Calculated properties

Calculations on a Zn atom (with a share of the trapped electrons; neighbours O at 2.00, 2.00 and 2.40 Å; nearest metal In at 2.61 Å; 3.88 Å from the defect) at interstitial H (charge -1; as a hydroxyl; nearest metals Zn at 2.3 Å, Ga at 2.3 Å, In at 2.6 Å, In at 2.8 Å and In at 2.8 Å) in a-InGaZnO₄ (low density, 4.75 g/cc) with LAK on r²SCAN geometries (remark: such values missed their lab check; a learned potential made the glass; it may ionize in a larger cell; metals trap two of the electrons, and in HSE06 such forms are almost never as stable as charge +1; includes a lasting rearrangement of the glass) yield a quadrupole coupling C_Q of ⁶⁷Zn of 29.9 MHz and a field-gradient asymmetry η of 0.47.